DFT results

r2SCAN+rVV10 predicts that Nb5Se8 in C2/m has a density of 6.73 g/cm³, an energy above competing phases of 36 meV/atom, a cohesive energy of 5.28 eV/atom and a states at Fermi level of 0.28 per eV per atom.

r2SCAN+rVV10 predicts that Sr3In2O5Cl2 in Cmc21 has a shear modulus of 37 GPa and a Young's modulus of 97 GPa.

r2SCAN+rVV10 gives HfZrGe2SbTe in P4/nmm an energy above competing phases of 12 meV/atom and a states at Fermi level of 0.21 per eV per atom.

r2SCAN+rVV10 gives the (001) face of CsSc9Hf5S24 in P2/m an ionization energy of 5.05 eV.

r²SCAN gives MgZr4 in I4/m (remark: the magnetic order is undecided) a net magnetic moment of 0.07 μB/atom.

r²SCAN gives Rb2ZrTi2O7 in P21/m a shear modulus of 36 GPa and a Young's modulus of 94 GPa.

PBEsol predicts that ordered UGe0.5Si2.5 in I4/mmm has a volume of 16.2 Å³/atom.

r2SCAN+rVV10 gives RaHfS3 in P63/mmc a density of 6.45 g/cm³, an energy above competing phases of 37 meV/atom and a cohesive energy of 5.62 eV/atom.

r2SCAN+rVV10 gives BaPb2TeSe2 in P-3m1 a density of 7.01 g/cm³, an energy above competing phases of 19 meV/atom and a cohesive energy of 3.89 eV/atom.

PBEsol predicts that Na2TiAs2 in Ibam has a volume of 25.1 Å³/atom.

r²SCAN gives Mn2FeRh4Sn in Pmmn a formation energy of -0.48 eV/atom.

r2SCAN+rVV10 gives AgAlGe2Se4 in P21/c a net magnetic moment of 0.00 μB/atom.

r2SCAN+U predicts that interstitial H in calcite-type VBO3 in R-3c has a binding energy of one added H atom of -1.06 eV, a volume that one added H atom takes up of 6.4 Å³ and a change of the cell's net moment with one H atom added of 1 μB.

derived from a search for surface states (r2SCAN) gives ordered In0.25Al0.75P in P-43m a share of the crystal's semilocal gap that the face keeps of 77 %.

r2SCAN+U gives La3Ga2CrO9 in C2 a net magnetic moment of 0.00 μB/atom.

r2SCAN+U gives Cu3Ni16O19 in R3 a formation energy of -1.14 eV/atom.

HSE06 gives PtMo2O8 in P-3 a calculated least direct gap of 3.60 eV, a density of 4.75 g/cm³ and an energy above competing phases of 45 meV/atom.

r2SCAN+rVV10 predicts that Mg6SbAsN2 in P4/mmm has a volume of 15.5 Å³/atom.

r²SCAN predicts that the (0001) face of Ti2Os3Ge in P-3m1 has an ionization energy of 4.70 eV.

r²SCAN predicts that Ti2IrBe in F-43m has a density of 9.04 g/cm³ and a states at Fermi level of 0.943 per eV per atom.

r²SCAN predicts that Ti2ZnN in Cmcm has a density of 5.77 g/cm³, an energy above competing phases of -8 meV/atom, a cohesive energy of 5.08 eV/atom and a states at Fermi level of 0.52 per eV per atom.

r²SCAN gives Cu2InGa5As4S4 in P-4m2 a binding energy of a hydrogen-like donor of 6.3 meV, an orbital radius of a hydrogen-like donor of 88.9 Å and a static permittivity that screens a point charge of 12.8.

r²SCAN gives Sr3PbGa2Ta2O12 in R-3 a net magnetic moment of 0.00 μB/atom.

r²SCAN gives the (111) face of ordered LiMg0.5Zn0.5P in I-42d a surface energy of 0.72 J/m2.